DFT results

| crystal | symmetry | system | method | distance from the Ca atom to its nearest neighbour, Si (charge +2) [Å] | displacement of the Ca atom from the lattice site (charge +2) [Å] | distance from the Ca atom to its nearest neighbour, Si (charge +1) [Å] | displacement of the Ca atom from the lattice site (charge +1) [Å] | distance from the Ca atom to its nearest neighbour, Si (charge 0) [Å] | displacement of the Ca atom from the lattice site (charge 0) [Å] |
|---|---|---|---|---|---|---|---|---|---|
| diamond cubic silicon | Fd3̄m, cubic | substitutional Ca dopant | r2SCAN meta-GGA | 2.74 | 1.17 | 2.73 | 1.15 | 2.73 | 1.19 |